Computed values

LAK on r2SCAN geometries predicts that an O atom (bonded to 3 In and 1 Zn at 1.89 to 2.27 Å) in a-InZnO (In:Zn = 2:1) (defect-free, quenched sample 7) (remark: such values missed their lab check; a learned potential made the glass) has a C_Q(¹⁷O) of -2.00 MHz.

DFT (PBEsol) gives the band of the O-H stretch of OH bonded to Hf and Si (one mode per cell) at the reacting site before the step O-HfCl(OH)2* + H2O → O-Hf(OH)3* + HCl (earlier: HfCl4 binds at O-H and loses Cl as HCl, then H2O replaces the grafted group's Cl with OH, releasing HCl (twice)) on α-cristobalite SiO2(101) with 4.9 single silanols per nm² (1.6 nm² cell) (remark: not checked against measurements) an infrared intensity I⊥ (per cell, field perpendicular to the surface plane) of 19 km/mol.

DFT (PBEsol) predicts that the close-packed ledge of type B (triangular microfacet) on the (111) surface, Ti-terminated, of cubic TiN (Fm-3m) (unreconstructed, one layer high, from the vicinal (331) surface with terraces 6.0 Å wide, lowest-energy edge termination in PBEsol at midway chemical potentials, whose least coordinated atom is Ti with 3 neighbours, with 0.67 more N atoms per period than the crystal and its terraces would have) has a drop in ledge energy per repeat length on geometry optimization of 314 meV, an additional missing neighbours per period along the step compared with the terraces (within 2.53 Å) of 0.00, a periodicity L along the step direction of 2.98 Å and a step height h of 2.43 Å.

DFT (r2SCAN) predicts that an O atom (neighbours Ga at 1.83 Å (which has 2 O), Zn at 1.87 Å (3 O), Zn at 1.98 Å (4 O); 2.76 Å from the defect) at an O vacancy holding one H (charge 0; as H on metal; the missing O was bonded to 2 Ga and 1 Zn; nearest metals Ga at 2.1 Å, Ga at 2.5 Å, Zn at 2.7 Å, Ga at 3.4 Å and In at 3.4 Å) in a-InGaZnO4 at a low density of 5.24 g/cm³ (remark: a learned potential made the glass; this form is never the stable one in HSE06) has a spin-up minus spin-down s-electron count in the atomic PAW sphere of 0.008 electrons and a p-projected spin density integrated over the atomic PAW sphere of 0.087 electrons.

r2SCAN+rVV10 gives a free-standing (101) film of 8 cation layers cut from polar orthorhombic (Pca21) Hf0.5Zr0.5O2 (polar axis c, Hf and Zr in alternate planes, with 3 HF taken up on each face per 37 Å² cell) (remark: not checked against measurements; it may have no barrier to the lower form; only metastable) a mean bond distance of F with cation coordination number 1 at the P⁺ face of 1.98 Å, a mean q_Bader of F (1 cation neighbors) at the P⁺ face of -0.75 e, a mean cation–F bond length for 2-coordinate F on the positively polarized surface of 2.15 Å, a ⟨q_Bader⟩ of F_2c at the positive polar surface of -0.78 e, a mean cation–O bond length for 3-coordinate O on the positively polarized surface of 2.09 Å and a ⟨q_Bader⟩ of O_3c at the positive polar surface of -1.31 e.

r2SCAN+rVV10 gives an O atom (bonded to C and Si, and to Hf of the surface) of intact adsorbed Si(OEt)4 on clean monoclinic HfO2(001) slab (coverage 0.95 per nm²) (remark: the surface is metastable, as it has a lower form; partly dissociated, with a bond stretched by over 18%; at best metastable, as a reacted form is lower) a bonded O–C distance of 1.45 Å, a bonded O–Si distance of 1.82 Å, an O–Hf bond length to the surface of 2.15 Å and a z − z(top heavy atom of the adsorbate-free surface) of 1.2 Å.

DFT (PBEsol) gives the band of the bend of OH bonded to two Al (the 3rd highest in wavenumber of 3 such; 2 modes per cell) at the reacting site before the step Ru(dmbd)(CO)3 → Ru(dmbd)(CO)2* + CO (dmbd = 2,3-dimethylbutadiene) on hydroxylated α-Al2O3(0001), with 15.3 bridging OH per nm² (1.4 nm² cell) (remark: not checked against measurements; less sure, as it couples to atoms that were held) an infrared intensity I⊥ (per cell, field perpendicular to the surface plane) of 10 km/mol.

r2SCAN+rVV10 gives the etch step (*N)2SiF2 + CHF3(g) → (*N)SiF3 + *N(CHF2) (CHF3 breaking the Si-N back bond; once the site has reacted with 1 HF; the site also has a dative bond to *NH2) on NH2/NH-terminated β-Si3N4(0001) (6.0 NH2/nm², 6.0 NH/nm²) (1.50 nm² cell) (remark: not checked against measurements) an initial-state adsorption energy Ead (negative for binding) of -0.50 eV and an energy of reaction (infinitely separated reactants to product) of 0.01 eV.

binary-encounter-Bethe (BEB) theory on G0W0 levels//ωB97X-D3(BJ) gives gaseous Mo(CO)4(NH3) (name: amminetetracarbonylmolybdenum) (remark: not checked against measurements) a 8 eV total electron ionisation (EI) cross-section of 0.280 Å², a 10 eV total electron ionisation (EI) cross-section of 1.49 Å², a 12 eV total electron ionisation (EI) cross-section of 2.58 Å², a 15 eV total electron ionisation (EI) cross-section of 4.27 Å², a 20 eV total electron ionisation (EI) cross-section of 8.61 Å² and a 30 eV total electron ionisation (EI) cross-section of 15.2 Å².

DFT (PBEsol) predicts that a cluster of 3 Au atoms on the clean rutile TiO2(110) surface (unreacted with the surface) (remark: the same calculation in r2SCAN+rVV10 missed its lab check; depends on the slab's thickness) has an energy of the heaped or upright form relative to the flat-lying form of -0.37 eV.

HSE06 ΔSCF predicts that an O atom (bonded to 1 Si at 1.61 Å, 1 Zn at 1.97 Å and 1 In at 2.37 Å; 5.7 Å from the defect's centre; 0.1 Å into the amorphous SiO2 from the interface) at an O vacancy with added H (charge +1; 1.0 Å into the amorphous InGaZnO4 from the interface) in a stack of a-SiO2/a-InGaZnO4 stack (model 2) (remark: atoms' shifts narrowly missed their lab check; one small model of the interface; includes a wider rearrangement of the stack) has an O 1s core-level shift (CLS) referenced to the same atom in the defect-free cell of 0.17 eV.

hybrid DFT (HSE06) gives Li on Al's site next to Ti on Al's site in wurtzite AlN (P63mc) (charge 0, spin 1/2, about Cs symmetry, nucleus: N with 3 Al at 1.89 Å and 1 Li at 2.34 Å, with the most spin) a p-projected spin magnetization within the atom's PAW sphere of 0.489 electrons.

CCSD(T)//ωB97X-D3(BJ) predicts that the gas-phase dissociation InMe2(iBu) → InMe2 + iBu (remark: not checked against measurements) has a bond dissociation energy at 0 K of 2.64 eV.

HSE06 on r2SCAN geometries predicts that an In atom (bonded to 4 O and 1 H; to 5 O without the defect; 2.03 Å from the defect) at an O vacancy holding two H (charge +2; as one H on metal and a hydroxyl; the missing O was bonded to 2 In and 1 Zn; nearest metals Zn at 1.9 Å, In at 2.0 Å, In at 2.0 Å, In at 3.2 Å and Zn at 3.9 Å) in a-InZnO (In:Zn = 1:2) (remark: such values missed their lab check, which had only other elements; a learned potential made the glass) has a ¹¹⁵In NQCC (C_Q) of -170 MHz.

transition-state theory on RPBE with r2SCAN+rVV10's prefactor predicts that a single Nb adatom at a B step (with a triangular microfacet) of Ir(111) (remark: the same calculation in r2SCAN+rVV10 missed its lab check on barriers; the prefactor is assumed, and may be tenfold off) has a kex,down per path (T = 25 °C) of 90000 s⁻¹, a kex,down per path (T = 100 °C) of 3e+06 s⁻¹, a kex,down per path (T = 250 °C) of 1.6e+08 s⁻¹ and a kex,down per path (T = 400 °C) of 1.4e+09 s⁻¹.

r2SCAN+rVV10//rev-vdW-DF2 gives Ru(dmpd)2 adsorbed on Ru(0001) precovered with 0.6 dmpd per nm² (1.59 nm² cell, dmpd: 2,4-dimethylpentadienyl) (remark: the same calculation in rev-vdW-DF2 missed its lab check on clean surfaces) an E_ads (negative if bound) of -1.71 eV and a change in adsorption energy relative to the clean surface (positive = weaker binding) of 0.25 eV.

ωB97M-V/C-PCM//B3LYP-D4 gives Si-Ge bond breaking by OH⁻(aq) in SiGe modeled as a SiF3-Ge(SiH3)3 cluster (3 further explicit waters, etchant at 1 mol/L, associative path) (remark: this method missed its lab check; rough, as its top isn't a saddle; ωB97M-V's barriers for Ge and SiGe are far above those from measured etch rates) an overall free-energy barrier ΔG‡ (25 °C, largest climb from the reactants or any earlier minimum) of 38.6 kJ mol⁻¹ and a log10(k_Eyring/s⁻¹) per bond at 25 °C with 1 mol/L etchant of 6.0.

HSE06 on r2SCAN+rVV10 geometries gives an α-In2Se3-type monolayer of In2SeTe2 (Se-In-Te-In-Te from the bottom) (the polar form is the one with its fourfold metal below, in the reversed form with its fourfold metal above, on the polar form's lattice) (remark: not checked against measurements) a theoretical bandgap of 1.29 eV.

harmonic transition-state theory on rev-vdW-DF2 predicts that the reaction Zr(CH3O)(MeCp)2(CH3)* + H* → Zr(CH3O)(MeCp)(CH3)* + MeCpH* on Si-terminated ZrSi2(021) (axes c < a < b) (MeCpH: 1-methylcyclopentadiene) (remark: this method missed its lab check on barriers; the path may rise further; only an estimate, as no saddle converged) has a log10 of the forward rate coefficient in s⁻¹ per surface site at 200 °C, for unit coverages of the reactants of -10.0, a log10 of the forward rate coefficient in s⁻¹ per surface site at 300 °C, for unit coverages of the reactants of -5.9, a log10 of the forward rate coefficient in s⁻¹ per surface site at 400 °C, for unit coverages of the reactants of -3.0 and a log10 of the reverse rate constant in s⁻¹ at 300 °C, per site at unit coverages of -9.1.

r2SCAN+rVV10 predicts that a lone Mn adatom at a square-microfaceted A step on Mg(0001) (remark: this method missed its lab check on barriers; the adatom is metastable, as it's lower once it enters or rearranges the surface) has a migration barrier on the upper terrace, by hopping of 0.009 eV, a diffusion barrier for hopping along the lower step edge of 0.350 eV, a step-edge crossing barrier for a downward hop, referenced to the adatom at the upper edge of 0.299 eV, a saddle-point energy for hopping down the step relative to the terrace-diffusion saddle point of 0.236 eV, a step-descent barrier by exchange, from the upper step edge of 0.012 eV and an ESB for descent by exchange (descent transition state relative to terrace transition state) of -0.051 eV.

DFT (r2SCAN) gives O-site N near the a-Al2O3/a-In3GaZn2O8 interface (0.1 Å into the amorphous In3GaZn2O8 from interface 1, at a site bonded to 1 Al + 1 Ga + 1 In) (remark: one site in one model; shallow levels aren't counted; includes a wider rearrangement of the stack; a more oxidized form may be more stable; its depth differs with its charge) a stable charge state q at EF = EV (amorphous In3GaZn2O8) of 5 e and a stable charge q with the Fermi energy at the amorphous In3GaZn2O8 conduction-band edge of -1 e.

r2SCAN+rVV10 with HSE06 band edges predicts that Mn on Al's site in GaAlSb2 (P-4m2) (an ordered alloy, in the growth that favours it most, with chemical potentials relative to the elements of -0.6 eV for Mn and -0.48 eV for Al) (remark: not checked against measurements) has an E_f(q = 0, EF = E_VBM) of 1.22 eV, an E_f(q = -1, EF = E_VBM) of 1.34 eV, an E_f(q = -2, EF = E_VBM) of 3.19 eV and a formation energy for EF in the middle of the band gap of 0.79 eV.

r2SCAN ΔSCF predicts that an In atom (neighbours O at 2.06, 2.12, 2.14, 2.16 and 2.17 Å; nearest metal In at 3.19 Å) in a-InZnO (In:Zn = 5:1) (defect-free, quenched sample 3) (remark: not checked against measurements; a learned potential made the glass) has an In 3d core-level binding energy shift relative to the In average in the defect-free film of -0.11 eV.

DD-r2SCAN predicts that the Rh_Ga defect in zinc blende GaP (net spin 3 μB at charge -1 and 2 μB at charge -2) has a (−/2−) thermodynamic transition level above the valence band edge of 1.83 eV and a (−/2−) thermodynamic transition level below the conduction band edge of 0.52 eV.

DFT (PBEsol) predicts that a single Os adatom on bare GaN(10-10) (remark: the same calculation in r2SCAN+rVV10 missed its lab check on metal adatoms; the adatom is metastable, as it's lower once it enters or rearranges the surface; functionals disagree on its spin) has an Ead, free-atom reference (negative for exothermic adsorption) of -4.441 eV.

LAK on r2SCAN geometries predicts that an In atom (bonded to 5 O and 1 H; to 5 O without the defect; 2.38 Å from the defect) at interstitial H (charge -1; as H on metal; nearest metals Ga at 1.8 Å, In at 2.1 Å, In at 2.4 Å, In at 3.3 Å and Ga at 3.5 Å) in a-InGaO (In:Ga = 1:2) (remark: such values missed their lab check, which had only other elements; a learned potential made the glass; usually not the lowest form at this charge; includes a lasting rearrangement of the glass) has a ¹¹⁵In NQCC (C_Q) of -234 MHz.

TASK predicts that V_O near the a-ZrO2/a-SiO2 interface (1.4 Å into the amorphous SiO2 from interface 2, at a site bonded to 2 Si + 1 Zr) (remark: one site in one model; shallow levels aren't counted) has a stable charge state q at EF = EV (amorphous ZrO2) of 2 e and a stable charge q with the Fermi energy at the amorphous ZrO2 conduction-band edge of -1 e.

harmonic transition-state theory on optB88-vdW//rev-vdW-DF2 predicts that the reaction Rh(cod)(Cp)* → Rh(cyclo[CH2CH2CHCHCH2CHCHCH])(Cp)* + H* on Rh(211) precovered with 11.2 H per nm² (1.78 nm² cell, cod: 1,5-cyclooctadiene) (remark: the same calculation in rev-vdW-DF2 missed its lab check on clean surfaces' barriers; the barrier may be too high, as the path starts above the reactants' lowest state; may be too fast, as any rise to the separated fragments isn't counted) has a decadic logarithm of the reactive sticking coefficient at 300 °C in the absence of blocking by the layer of 0.0.

rev-vdW-DF2 with spin-orbit coupling predicts that a parallel-oriented InS-on-ZrSe2 heterobilayer (GaSe-type InS), AbC-BccB (sites lettered from the bottom, anions in capitals, strained to a common lattice) (remark: not checked against measurements) has a VBM at Γ relative to the vacuum level above of -5.770 eV, a fraction of the VBM state localized on layer 1 from the bottom of 100 %, a fraction of the VBM state localized on layer 2 from the bottom of 0.00 %, an E_CBM(M) − E_vac (top side) of -5.351 eV, a fraction of the CBM probability density in layer 1 from the bottom of 99 % and a fraction of the CBM probability density in layer 2 from the bottom of 1 %.

rev-vdW-DF2 gives the band of the Mo-Cl stretch of Cl bonded to Mo and W (mixed with the Mo-Cl stretch of Cl bonded to Mo and two W; one mode per cell) at the reacting site before the step MoCl3* → MoCl2* + Cl* (earlier: MoCl5 dissociates at its bond to Cl, then the fragment gives Cl to the face) on bare W(110) (1.1 nm² cell) (remark: one Cl had left the Mo atom beforehand, which the equation doesn't show) a mean bond length ⟨r⟩ of the stretching bonds of 2.418 Å.

DFT (PBEsol) predicts that O diffusion along the coincidence interface of Ru(0001) with N-terminated WC-type TaN(0001) (matched at 16:13 surface cells, rotated by 13.9°, TaN strained by 2.2% and 2.2%) (remark: the same calculation in r2SCAN missed its lab check; an idealized interface) has a segregation energy referenced to the solute's lowest-energy site in bulk Ru (negative values favor segregation) of -2.08 eV.

HSE06 on r2SCAN+rVV10 geometries gives polar orthorhombic (Pca21) Hf0.5Zr0.5O2 with Lu on 6.25% of the cation sites and compensating vacancies on 1.56% of the O sites ((111) film at 0% biaxial strain, one quasi-random Hf15Zr15Lu2O63 cell, uniform polarization reversal with the polar and spacer layers swapping roles) a theoretical bandgap (at the transition state) of 5.28 eV.